1. the reaction RuO(OH)* → RuO2* + H* on Al/Ru-terminated RuAl(110): RPBE//rev-vdW-DF2 forward activation barrier from the adsorbed reactant 0.93 eV
2. non-crystalline SiO2 with F, in reconstructed form, one impact of a neutral 5 eV O atom, polar angle 0°, aim 0.1 Å from highest Si, trajectory clearing F at 0.8 Å above the top by 0.89 Å and Si at 0.4 Å below the top by 0.10 Å, T_slab = 0 K, at F_max on the projectile: r2SCAN+rVV10 on r2SCAN geometries (remark: not checked against measurements; one trajectory, not a mean; a learned potential made the glass) potential energy with respect to the substrate at rest and the projectile at infinite separation 1.71 eV
3. ordered Mg0.25Zn0.75Se [No. 215], Ti_i, alloy with an ordered atomic arrangement: HSE06 (remark: a lower state may be missing; less sure for a partly filled d or f shell; a charge may not be stable; the host's gap may be too narrow; this method missed its lab check) (+3/+2) charge transition level above the VBM 0.24 eV, (+3/+2) charge transition level below the CBM 2.39 eV
4. O_i close to the Si(001)–HfO2 boundary, 8.0 Å into the Si from interface 2, the lower (001) face of Si against HfO2, bonded to 2 Si at charge 0: TASK (remark: one site in one model; shallow levels aren't counted) thermodynamically stable charge state across the entire band gap of Si 0.00 e